| compound | case | theory | remark | ¹⁷O QCC (C_Q) [MHz] |
|---|---|---|---|---|
| amorphous InGaZnO4 of low density (5.24 g/cm³) | O atom (bonded to 1 In, 1 Ga and 1 Zn; 2.56 Å from the defect) at an O vacancy holding one H (charge -1; as H on metal; the missing O was bonded to 1 In, 1 Ga and 1 Zn; nearest metals Zn at 1.5 Å, Ga at 1.9 Å, In at 2.2 Å, Zn at 2.7 Å and In at 3.1 Å) | HSE06 on r²SCAN geometries | such values missed their lab check; a learned potential made the glass; metals trap two of the electrons, and in HSE06 such forms are almost never as stable as charge +1 | 5.64 |